Calculated properties

Compound, Space group, Theory, Stiffness matrix element C44 [GPa], Stiffness matrix element C55 [GPa], Stiffness matrix element C66 [GPa], Stiffness matrix element C14 [GPa], Stiffness matrix element C15 [GPa], Stiffness matrix element C16 [GPa]
barium vanadium oxide (BaVO3), No. 1, r²SCAN+U, 55.0, 53.2, 78.6, -2.6, -2.7, 2.0